MgCd₂HgTe₄ (P3m1) (P3m1 chemical order, 10% hetero-pairs) was studied in r2SCAN, where its V/N equals 35.0 Å^3/atom. ilmenite-type zinc metatitanate (+1% [0001] uniaxial strain) was studied in rigid-ion Morse (force field), where its V/N equals 10.4 Å^3/atom. Hf2WS2Se4 (P3m1) was studied in rev-vdW-DF2, where its V/N equals 22.3 Å^3/atom. Ni12AlP3 (P4/mmm) was studied in PET-MAD-S 1.6 (machine-learned potential), where its V/N equals 10.4 Å^3/atom.